{"formula": "TaNa3S2Se2", "sg": "No. 42", "xc": "MN12-SX", "calculated E_gap [eV]": 2.72}
{"formula": "Ru3WSi2", "sg": "No. 123", "xc": "DFT (PBEsol)", "calculated E_gap [eV]": 0.00}
{"formula": "LuGeTe3", "sg": "No. 162", "xc": "rev-vdW-DF2", "calculated E_gap [eV]": 0.49}
{"formula": "rhombohedral FeLaO3", "case": "+1.2% (0001) biaxial strain", "xc": "DFT (PBEsol)", "calculated E_gap [eV]": 0.00}
{"formula": "RbBrF2", "sg": "R-3m", "xc": "HSE06 hybrid DFT", "calculated E_gap [eV]": 4.63}
{"formula": "Pb3PtS7Te", "sg": "R3m", "case": "on the lattice of Sn3PtS7Te", "xc": "DFT (PBEsol)", "calculated E_gap [eV]": 0.00}
{"formula": "ordered Ba0.5Ca0.5SnO3", "sg": "No. 44", "xc": "TASK", "calculated E_gap [eV]": 3.15}
{"formula": "NiRhHg3Mg", "sg": "No. 12", "case": "at a pressure of 4 GPa", "xc": "r2SCAN+rVV10", "calculated E_gap [eV]": 0.00}